Simulation summary

Mg1 N1 Ti3 [Pm-3m]; DFT-r2SCAN; average QTAIM atomic volume of Mg 6.1 Å^3; average QTAIM atomic volume of Ti 17.7 Å^3; average QTAIM atomic volume of N 13.9 Å^3
In1 Mg1 Rh4 Zn2 [P4/mmm]; DFT-r2SCAN; average QTAIM atomic volume of Mg 5.0 Å^3; average QTAIM atomic volume of Rh 18.4 Å^3; average QTAIM atomic volume of Zn 11.4 Å^3; average QTAIM atomic volume of In 13.8 Å^3
Ga2 O4 Sr1 [I-42d]; DFT-r2SCAN; average QTAIM atomic volume of Sr 15.8 Å^3; average QTAIM atomic volume of Ga 8.9 Å^3; average QTAIM atomic volume of O 15.0 Å^3
Se1 Si1 Te2 Y4 [P2/m]; r²SCAN+rVV10; average QTAIM atomic volume of Y 16.6 Å^3; average QTAIM atomic volume of Si 34.8 Å^3; average QTAIM atomic volume of Te 40.0 Å^3; average QTAIM atomic volume of Se 32.5 Å^3
Cl3 La3 O6 W1 [P6_3/m]; DFT-r2SCAN; average QTAIM atomic volume of La 17.8 Å^3; average QTAIM atomic volume of W 9.1 Å^3; average QTAIM atomic volume of O 12.1 Å^3; average QTAIM atomic volume of Cl 25.0 Å^3
Ca1 Nb1 Rh2 [P4/mmm]; DFT-r2SCAN; average QTAIM atomic volume of Ca 13.6 Å^3; average QTAIM atomic volume of Nb 12.9 Å^3; average QTAIM atomic volume of Rh 23.5 Å^3
Mg5 Rh2 [P6_3/mmc]; DFT-r2SCAN; average QTAIM atomic volume of Mg 7.4 Å^3; average QTAIM atomic volume of Rh 44.9 Å^3
CuPt4Se8 [F-43m]; DFT-r2SCAN; average QTAIM atomic volume of Cu 16.5 Å^3; average QTAIM atomic volume of Pt 17.7 Å^3; average QTAIM atomic volume of Se 24.8 Å^3
Pr2Ru3Ge5 [Ibam]; DFT-r2SCAN; average QTAIM atomic volume of Pr 19.4 Å^3; average QTAIM atomic volume of Ru 19.2 Å^3; average QTAIM atomic volume of Ge 17.4 Å^3
Ga5 Ir6 Zn1 [Cmmm]; DFT-r2SCAN; average QTAIM atomic volume of Ir 17.9 Å^3; average QTAIM atomic volume of Zn 9.5 Å^3; average QTAIM atomic volume of Ga 9.6 Å^3
SrMg2Ge [P4/nmm]; DFT-r2SCAN; average QTAIM atomic volume of Sr 21.5 Å^3; average QTAIM atomic volume of Mg 18.5 Å^3; average QTAIM atomic volume of Ge 46.9 Å^3
BaPt2As2 [C2/m]; DFT-r2SCAN; average QTAIM atomic volume of Ba 27.6 Å^3; average QTAIM atomic volume of Pt 23.9 Å^3; average QTAIM atomic volume of As 22.8 Å^3
Al1 Mn4 Nb1 [F-43m]; DFT-r2SCAN; average QTAIM atomic volume of Nb 15.5 Å^3; average QTAIM atomic volume of Mn 13.5 Å^3; average QTAIM atomic volume of Al 11.2 Å^3
AuIrI4 [C2/c]; r²SCAN+rVV10; average QTAIM atomic volume of Au 33.1 Å^3; average QTAIM atomic volume of Ir 18.5 Å^3; average QTAIM atomic volume of I 39.8 Å^3
Co1 Ni1 Ti4 [P4/mcc]; DFT-r2SCAN; average QTAIM atomic volume of Ti 12.9 Å^3; average QTAIM atomic volume of Co 18.4 Å^3; average QTAIM atomic volume of Ni 18.2 Å^3
As1 Ir1 Sr1 [P2_13]; DFT-r2SCAN; average QTAIM atomic volume of Sr 19.4 Å^3; average QTAIM atomic volume of Ir 28.1 Å^3; average QTAIM atomic volume of As 22.4 Å^3
Hf2NbPd [P4/mmm]; DFT-r2SCAN; average QTAIM atomic volume of Hf 16.1 Å^3; average QTAIM atomic volume of Nb 20.8 Å^3; average QTAIM atomic volume of Pd 22.4 Å^3
Au1 Pd4 Sb1 [C2/m]; DFT-r2SCAN; average QTAIM atomic volume of Pd 15.6 Å^3; average QTAIM atomic volume of Au 17.8 Å^3; average QTAIM atomic volume of Sb 16.9 Å^3
Ga3 Si1 Sr2 [Fmmm]; DFT-r2SCAN; average QTAIM atomic volume of Sr 20.4 Å^3; average QTAIM atomic volume of Ga 26.3 Å^3; average QTAIM atomic volume of Si 29.0 Å^3
C10H18O5 [C2]; r²SCAN+rVV10; average QTAIM atomic volume of C 7.2 Å^3; average QTAIM atomic volume of H 6.1 Å^3; average QTAIM atomic volume of O 15.0 Å^3
Br1 Cl5 Cs2 Tc1 [I4mm]; r²SCAN+rVV10; average QTAIM atomic volume of Cs 35.3 Å^3; average QTAIM atomic volume of Tc 12.6 Å^3; average QTAIM atomic volume of Br 34.0 Å^3; average QTAIM atomic volume of Cl 30.2 Å^3
Cd1 Ge1 In2 N4 [I-42m]; DFT-r2SCAN; average QTAIM atomic volume of Cd 17.0 Å^3; average QTAIM atomic volume of In 15.0 Å^3; average QTAIM atomic volume of Ge 9.0 Å^3; average QTAIM atomic volume of N 14.6 Å^3
enargite-type Cu3SbS4; DFT-r2SCAN; average QTAIM atomic volume of Cu 13.7 Å^3; average QTAIM atomic volume of Sb 20.0 Å^3; average QTAIM atomic volume of S 23.4 Å^3
Cl3 Gd5 O10 Se2 [C2/m]; DFT-r2SCAN; average QTAIM atomic volume of Gd 14.8 Å^3; average QTAIM atomic volume of Se 14.9 Å^3; average QTAIM atomic volume of Cl 31.0 Å^3; average QTAIM atomic volume of O 13.8 Å^3
As2 Ra1 Si1 [I-42d]; r²SCAN+rVV10; average QTAIM atomic volume of Ra 31.5 Å^3; average QTAIM atomic volume of Si 14.9 Å^3; average QTAIM atomic volume of As 32.7 Å^3
Cs2 K2 O4 Ti1 [I-42m]; r²SCAN+rVV10; average QTAIM atomic volume of Cs 41.1 Å^3; average QTAIM atomic volume of K 21.0 Å^3; average QTAIM atomic volume of Ti 8.7 Å^3; average QTAIM atomic volume of O 21.5 Å^3
As2 Ni4 Sr1 [Cmmm]; DFT-r2SCAN; average QTAIM atomic volume of Sr 18.4 Å^3; average QTAIM atomic volume of Ni 12.6 Å^3; average QTAIM atomic volume of As 21.8 Å^3
Cr1 Pt8 V2 [C2/m]; DFT-r2SCAN; average QTAIM atomic volume of V 9.0 Å^3; average QTAIM atomic volume of Cr 9.7 Å^3; average QTAIM atomic volume of Pt 16.9 Å^3
La1 O12 Sr3 V3 [Cm]; DFT-r2SCAN; average QTAIM atomic volume of Sr 16.4 Å^3; average QTAIM atomic volume of La 18.8 Å^3; average QTAIM atomic volume of V 7.2 Å^3; average QTAIM atomic volume of O 15.0 Å^3
Co7 Ga16 Hf6 [Fm-3m]; DFT-r2SCAN; average QTAIM atomic volume of Hf 15.0 Å^3; average QTAIM atomic volume of Co 13.7 Å^3; average QTAIM atomic volume of Ga 14.8 Å^3
Ba7 O24 Sr1 Ti8 [I4mm]; DFT-r2SCAN; average QTAIM atomic volume of Ba 20.4 Å^3; average QTAIM atomic volume of Sr 16.0 Å^3; average QTAIM atomic volume of Ti 7.0 Å^3; average QTAIM atomic volume of O 12.5 Å^3
Bi2 Hf1 [Pnnm]; r²SCAN+rVV10; average QTAIM atomic volume of Hf 16.9 Å^3; average QTAIM atomic volume of Bi 31.2 Å^3